Simulation summary

We ran PET-MAD-S 1.6 (machine-learned potential) on SrAgBi (P6_3mc) and found that its bulk modulus is 30 GPa.
When WIr2Ga (P4/mmm) is calculated with PET-OMat-S (machine-learned potential), the bulk modulus is 254 GPa.
When ordered Zr0.5Ti0.5Ni2 (Cmmm) is calculated with MACE-MPA-0 (machine-learned potential), the bulk modulus is 137 GPa.
We ran DFT (LDA) on MgVIrZn (F-43m) and found that its bulk modulus is 179 GPa.
When RhPtAg (P2/c) (2 + 2 superlattice) is calculated with DFT (r2SCAN), the bulk modulus is 199 GPa.
We ran PET-OMat-S (machine-learned potential) on K2InGaS4 (P1) (2 + 2 superlattice) and found that its bulk modulus is 10 GPa.
When AlB2 (P6/mmm) is calculated with DFT-PBEsol, the bulk modulus is 191 GPa. As measured, it has a bulk modulus of 170 GPa.
We ran SevenNet-0 (machine-learned potential) on Ti2ZnCdMg4 (P4/mmm) (1 + 1 superlattice) (remark: not the ground state) and found that its bulk modulus is 57 GPa.